slab model of the tetragonal HfO2 (101) surface (P42/nmc, free-standing, 6 cation layers), indices referred to a 3.6 × 3.6 × 5.2 Å cell, clean surfaces, 2 Y substituting for Hf and 1 O vacancy per 45 Å² surface cell, dopants in the second cation layer from the surface by LDA on r2SCAN+rVV10 geometries (remark: the same calculation in r2SCAN+rVV10 missed its lab check; the doped film is only metastable; the doped film is only metastable with the dopants in the middle) -> E_seg (vs. film center, negative = favorable) -0.484 eV per Y